DFT results

crystal; case; theory; remark; areal Bader charge density of the bottom Rh [e/nm²]; Bader charge per area on the Ta2N (positive = electron deficit) [e/nm²]; σ_Bader(Rh, top) [e/nm²]
fcc Rh(111) / ~10 Å melt-quenched Ta2N / fcc Rh(111) junction; lowest-energy of 3 small models, layers bottom-up, close-packed directions parallel, leads aligned; r2SCAN; "a learned potential made the glass; the film has at least partly crystallized"; -6.7; 13.5; -6.8